Computed values

## rhombohedral Ga5In2As5Sb2 in R3m, #160
PBEsol results
average volume per atom: 26.0 Å3/atom

## V3RhGaTe8 in R3m
PBEsol results
average volume per atom: 23.7 Å3/atom

## hexagonal MgCaPH in P63mc, #186
LDA results
electron effective mass m*: 0.55 m₀

## monoclinic Ta2CrSe4 in C2/m, #12
PBEsol results
volumetric mass density: 9.206 g/cm³
mean nearest-neighbour distance: 2.546 angstrom
a-axis length: 13.49 angstrom
cell parameter along the b axis: 3.455 angstrom
unit cell dimension c: 6.259 angstrom
∠(a, c) of the conventional cell: 115.5 degrees

## monoclinic MoNb3As6 in Cm, #8, at a pressure of 12 GPa
r²SCAN results
maximum first-shell bond length around niobium: 2.682 angstrom
ΔV/V: -9.356 %

## Sr2LaInTe4 in P2/m
HSE06 results
formation energy: -1.55 eV per atom

## cubic PdFeNb6 in Pm-3, #200
r2SCAN+rVV10 results
average volume per atom: 16.6 Å3/atom

## trigonal Nb2Ag2MgBaO8 in P-3, #147
HSE06 results
volumetric mass density: 5.554 g/cm³
mean nearest-neighbour distance: 2.002 angstrom
a-axis length: 5.692 angstrom
unit cell dimension c: 7.365 angstrom
average distance from the Nb site to its 4 nearest neighbors: 1.843 angstrom

## triclinic ordered Mg0.5Cd0.5Mn2SSe2 in P1, #1, constrained to the MgCdZn4S2Se4 lattice
PBEsol results
magnetization M: 1.65 Bohr magnetons per atom

## NbV4Au5 in P4/mmm
BEEF-vdW results
average volume per atom: 16.2 Å3/atom

## C8H12S4 in P-1, at 0.5 GPa
DD-RSH-CAM results
theoretical band gap: 4.27 eV

## trigonal Er2CF2 in P-3m1, #164
HSE06 results
maximum site-projected spin moment: 2.761 μ_B

## rhombohedral ordered ZnSn0.5Si0.5O3 in R3, #146
r²SCAN results
elastic-constant Debye temperature T_D: 649.0 K

## tetragonal InSc2 in I4/mmm, #139
MACE-MPA-0 (machine-learned potential) results
formation energy: -0.31 eV per atom

## CsZn4As3 in P4/mmm
HSE06 results
formation energy: -0.41 eV per atom

## monoclinic V3WP4 in Pm, #6
r²SCAN results
volumetric mass density: 7.001 g/cm³
mean nearest-neighbour distance: 2.357 angstrom
a-axis length: 5.544 angstrom
cell parameter along the b axis: 3.210 angstrom
unit cell dimension c: 6.138 angstrom
∠(a, c) of the conventional cell: 90.06 degrees

## LuScTa2O8 in P2, +0.75% biaxial strain in the (100) plane
r²SCAN results
theoretical band gap: 4.58 eV

## orthorhombic cadmium tin arsenide (CdSnAs2) in Pmm2, #25
r²SCAN results
ΔE vs. I-42d order: 24.38 meV per atom

## tetragonal NbYGe in I4/mmm, #139
r²SCAN results
volumetric mass density: 6.670 g/cm³
mean nearest-neighbour distance: 2.857 angstrom
a-axis length: 4.012 angstrom
unit cell dimension c: 15.74 angstrom
average distance from the Nb site to its 8 nearest neighbors: 2.826 angstrom

## hexagonal RbAs4N3O6 in P6/mmm, #191
HSE06+D3(BJ) results
electron effective mass m*: 0.41 m₀

## β-indium monoselenide
r2SCAN+D3(BJ) results
softest optical mode frequency at q = 0 (negative if unstable): 17.55 cm-1

## rhombohedral Ga2Cu3Pt2 in R3m, #160
PET-OMAD-S (machine-learned potential) results
remark: without LO-TO splitting
top zone-centre optical mode: 233 cm-1

## tetragonal Ag2Pt4MoTi in P-4m2, #115
r²SCAN results
theoretical band gap: 0.00 eV

## zinc blende magnesium selenide in F-43m, #216, +3% equibiaxial strain in (001)
HSE06+BSE results
median optical transition energy: 5.235 eV

## tetradymite (Bi2Te2S) in R-3m, #166, under +4.5% shear between [1-100] and [0001]
SevenNet-l3i5+D3(BJ) (machine-learned potential) results
elastic strain energy: 4.215 meV per atom
shear stress: 0.931 GPa

## monoclinic molybdenum tetrabromide (MoBr4) in C2/m, #12, uniaxial strain ε = -0.8% along [001]
PBEsol+DMFT results
maximum dynamically screened moment of a d shell in the paramagnetic state: 0.797 μ_B
maximum short-time (τ = 0) d-shell moment: 1.878 μ_B
quasiparticle mass enhancement 1/Z: 1.648

## monoclinic Nb2FeS6 in Cc, #9
r2SCAN+rVV10 results
average volume per atom: 18.5 Å3/atom

## tetragonal Fe2Pr2O3Se2 in I4/mmm, #139, -1.5% equibiaxial strain in (001)
PET-OMat-S (machine-learned potential) results
elastic strain energy: 5.032 meV per atom
average in-plane normal stress (+ tensile, − compressive): -3.038 GPa

## rhombohedral In2NiCu2Ag3 in R3m, #160
r²SCAN results
average volume per atom: 16.0 Å3/atom

## rhombohedral COSe in R3m, #160, constrained to the COS lattice
LDA results
theoretical lowest direct band-gap energy E_dir: 3.408 eV

## tetragonal Ag4S3 in I41/amd, #141
PBEsol results
density of states within about 0.4 eV of the Fermi energy: 0.387 states/eV per atom

## Pd2CuIn in P4/mmm
LDA results
theoretical band gap: 0.00 eV